[r2SCAN+rVV10] holmium erbium osmium boride (HoErOsB6) (space group Pbam, #55) (remark: 4f moments left out): magnetic moment = 0.00 μB/atom
[r2SCAN] Sc3Sb3N2 (space group P-3m1, #164): magnetic moment = 0.00 μB/atom
[r2SCAN+D4] Ag14Li3IBr18 (space group Cm, #8): magnetic moment = 0.00 μB/atom
[r2SCAN+U+rVV10] Cu3O4 (space group P-1, #2): magnetic moment = 0.00 μB/atom
[r2SCAN] magnesium platinum oxide (Mg2PtO4) (space group P1, #1): magnetic moment = 0.00 μB/atom
[r2SCAN+U] aluminum uranium molybdenum oxide (Al3UMo4O20) (space group P-1, #2) (remark: the magnetic order is undecided): magnetic moment = 0.00 μB/atom
[r2SCAN] neodymium scandium thorium oxide (Nd7Sc8ThO24) (space group Pm, #6) (remark: 4f moments left out; the magnetic order is undecided): magnetic moment = 0.02 μB/atom
[r2SCAN] Nb6AsS7 (space group P-6): magnetic moment = 0.00 μB/atom
[r2SCAN] yttrium nickel silicide (YNi2Si2) (space group I4/mmm, #139): magnetic moment = 0.00 μB/atom
[r2SCAN] Ta (space group P2/m, #10): magnetic moment = 0.00 μB/atom
[HSE06] calcium hafnium oxide (Ca2HfO4) (space group Pbca, #61): magnetic moment = 0.00 μB/atom
[r2SCAN+D4] yttrium boride (YB) (space group R-3m, #166): magnetic moment = 0.00 μB/atom
[r2SCAN] magnesium tantalum nitride (MgTa2N3) (space group P63/mcm, #193): magnetic moment = 0.00 μB/atom
[r2SCAN] MnFe4NiAl4 intermetallic (space group R3m, #160): magnetic moment = 0.00 μB/atom
[r2SCAN] Ca6Cu22Cd (space group Fm-3m): magnetic moment = 0.00 μB/atom
[r2SCAN] lanthanum terbium gold arsenide (La2TbAu2As4) (space group Cm, #8) (remark: 4f moments left out): magnetic moment = 0.00 μB/atom
[BEEF-vdW] Hf4ReOs3 intermetallic (space group Im-3m, #229): magnetic moment = 0.00 μB/atom
[r2SCAN+rVV10] zirconium selenide (Zr3Se2) (space group I4/mmm, #139): magnetic moment = 0.00 μB/atom
[r2SCAN] zirconium nickel tin antimonide (Zr15Ni16Sn14Sb2) (space group I-42m, #121): magnetic moment = 0.00 μB/atom
[r2SCAN+rVV10] copper rhenium chloride (Cu2ReCl6) (space group P21/c, #14): magnetic moment = 0.00 μB/atom
[PBEsol] V3IrAl2 intermetallic (space group P6/mmm, #191): magnetic moment = 0.00 μB/atom
[r2SCAN] palladium zirconium nitride (Pd8Zr27N24) (space group R32, #155): magnetic moment = 0.00 μB/atom
[PBE0] Sm3TaO7 (space group Cmcm) (remark: 4f moments left out): magnetic moment = 0.00 μB/atom
[r2SCAN+rVV10] Y7N3Te6 (space group P-31m, #162): magnetic moment = 0.00 μB/atom